Calculated properties

## vacancy-compensated K-doped Hf0.5Zr0.5O2 (monoclinic, P21/c) with 6.25% K on cation sites and 4.69% vacancies on O sites, unstressed, disorder represented by a single Hf15Zr15K2O61 quasirandom cell
PBEsol results
remark: not checked against measurements
calculated band-gap energy (counting any defect levels): 3.62 eV

## wurtzite GaN alloyed with Zn and W at 37.5% and 12.5% of the cation sites, respectively, unstressed, disorder represented by a single Ga24Zn18W6N48 quasirandom cell
PBEsol results
remark: the same calculation in HSE06 missed its lab check; a structure has almost no gap, so the k-mesh may be too coarse
calculated band-gap energy (counting any defect levels): 0.00 eV

## Ruddlesden-Popper Sr4Ti3O10 with 2 Hf for Ti in 2 formula units, lowest arrangement found, stress-free, space group P21/c
HSE06 on r2SCAN+rVV10 geometries results
remark: not checked against measurements; the Ruddlesden-Popper cell can't hold tilts that may lower it; its symmetry isn't settled
calculated band-gap energy: 3.47 eV

## Zn/Si co-substituted GaN in the layered hexagonal phase, kept flat, with cation-site fractions of 8.33% and 8.33%, respectively, pinned to the wurtzite polymorph's (0001) surface mesh, biaxial in-plane strain of 0%, cation disorder from a single Ga40Zn4Si4N48 SQS
PBEsol results
remark: the same calculation in HSE06 missed its lab check
calculated band-gap energy (counting any defect levels): 1.62 eV